With HSE12s, we obtain for the (11-20) surface of ZrNiSi in P63mc (8.0 Å film) a calculated electronic band gap of 0.0 eV.
Calculations on V2Ni8AlGa in P-1 with r2SCAN+rVV10 yield a calculated electronic band gap of 0.0 eV.
Calculations on In3AlSb4 in Amm2 with B3PW91 yield a calculated electronic band gap of 1.0 eV.
Calculations on a film, in (110) orientation, of Hf2NbGa (thickness ≈ 7 Å) with v2-sregTM yield a calculated electronic band gap of 0.0 eV.
With HSE03, we obtain for a sheet of Ag2TcBr6 in R-3 (1 layer) a calculated electronic band gap of 0.0 eV.
With MS0, we obtain for HfZrS2Te2 in P2/m a calculated electronic band gap of 0.0 eV.
With LDA, we obtain for FeCr2S4 in C2/m a calculated electronic band gap of 0.0 eV.
With HSE06, we obtain for Sc3RuAg2 in P4/mmm a calculated electronic band gap of 0.0 eV.
Calculations on NbMn4P2 in P4_2/mnm with vdW-DF2 yield a calculated electronic band gap of 0.0 eV.
With rev-vdW-DF2, we obtain for the (010) surface of ZrTiPt2Si2 in Pmc2_1 (14.9 Å thick film) a calculated electronic band gap of 0.0 eV.
Calculations on the (010) surface of Ta2NbAsP2 in Amm2 (10.0 Å thick film) with r2SCAN+D3(BJ)-ATM+SOC yield a calculated electronic band gap of 0.0 eV.
Calculations on Pb3Nb2O8 in R-3m with HSE06 yield a calculated electronic band gap of 4.1 eV. As measured, Pb3Nb2O8 (phase not stated) has a band gap of 2.72 eV.
With r2SCAN-L, we obtain for As2O3 in P21 a calculated electronic band gap of 3.6 eV. In experiments on As2O3 (phase not stated), the band gap is 4.0 eV.
Calculations on the (001) surface of BiInO3 in Pnma (5.6 Å film) with r²SCAN yield a calculated electronic band gap of 2.9 eV.
With HISS+SOC, we obtain for the (001) surface of Ta2Ru in I4/mmm (19.3 Å thick film) a calculated electronic band gap of 0.0 eV.
With r2SCAN-L, we obtain for the (100) surface of HfNb2IrO8 in Cmmm (10.2 Å thick film) a calculated electronic band gap of 0.0 eV.
With HSE06, we obtain for a (100) film of Y4ScSb5 (about 14 Å thick ({310} on the underlying cubic axes), with Lu for the outermost Y) a calculated electronic band gap of 0.0 eV.
With HSE06, we obtain for Hf2ZrTiGe4O16 in Pmm2 a calculated electronic band gap of 3.5 eV.
Calculations on Ag2In4AsPTe4 in C222 with HSE06 yield a calculated electronic band gap of 0.6 eV.
With HSE12s, we obtain for a film, in (001) orientation, of CaCo4Sn6 (around 9 Å in thickness, indices relative to the ordered structure's axes, outermost Sn exchanged for Pb) a calculated electronic band gap of 0.0 eV.
With r²SCAN, we obtain for Zn3HgSe2Te2 in Cm a calculated electronic band gap of 1.0 eV.
With PBEsol, we obtain for AuSnSb2 in I-42d a calculated electronic band gap of 0.0 eV.
Calculations on the (10-10) surface of Mg2Ge in P-62m (12.3 Å thick film) with HSE12 yield a calculated electronic band gap of 0.0 eV. Measurements on bulk Mg2Ge (antifluorite, Fm-3m) find a band gap of 0.54 eV (298 K, indirect).
With HSEsol, we obtain for the (0001) surface of Mg4PdAu2 in R-3m (21.9 Å thick film) a calculated electronic band gap of 0.0 eV.
With HSE06, we obtain for Sc4PtCu2Ga in R-3m a calculated electronic band gap of 0.0 eV.
Calculations on the (001) surface of CaMgS2 in Cmcm (13.7 Å thick film) with SG4 yield a calculated electronic band gap of 3.0 eV.
With HSE06, we obtain for Sr2GeO4 in Fddd a calculated electronic band gap of 5.2 eV.
Calculations on the (010) surface of Pd4BiAs3 in Imm2 (6.0 Å film) with HSE06 yield a calculated electronic band gap of 0.0 eV.
With r²SCAN, we obtain for the (001) surface of LaCoGe2 in Cmcm (6.3 Å thick film) a calculated electronic band gap of 0.0 eV.
Calculations on Cs2AgCoI2Cl4 in C2/m with mTASK yield a calculated electronic band gap of 1.1 eV.
With M06-2X, we obtain for GaSiO3 in P-31m a calculated electronic band gap of 7.6 eV.
With PBEsol, we obtain for the (11-20) surface of InGa4N2As3 in R3m (7.4 Å thick film) a calculated electronic band gap of 0.9 eV.